hybrid DFT (HSE06) gives Ga3Al4SbAs6 [Imm2] an enthalpy of formation of -0.5 eV atom⁻¹.